## MgZn4O5 [I4/m, tetragonal]
LDA results
remark: doubtful
directionally averaged hole effective mass (harmonic mean): 0.939 m₀

## K2MgCdP2 [P-4m2, tetragonal]
rMGGAC results
remark: doubtful
directionally averaged hole effective mass (harmonic mean): 0.694 m₀

## La5AuS8 [I-4, tetragonal]
TASK results
directionally averaged hole effective mass (harmonic mean): 0.932 m₀

## Pb4Be2S3Se3 [C2/m, monoclinic]
rVV10 results
directionally averaged hole effective mass (harmonic mean): 0.376 m₀